Cu2CdSnSe2S2 (#5) was studied in r2SCAN+rVV10, where its bulk modulus equals 69 GPa.

Within r²SCAN, Hf2ZnC (#194) is found to have a modulus of rigidity (G) of 79 GPa and an elastic modulus of 198 GPa.

Mn3FeCo4 (#123) was studied in r²SCAN, where its crystallographic density D_x equals 8.25 g cm⁻³, its E_hull (compound itself excluded from the hull) equals 48 meV per atom, its E_coh equals 4.31 eV atom⁻¹ and its density of states at the Fermi energy equals 0.64 per eV per atom.

Within a thermal average over PBEsol's bands (fitted to HSE06's), Be2TeS (#122) is found to have a HSE06 conductivity effective mass of electrons of 0.359 m_0.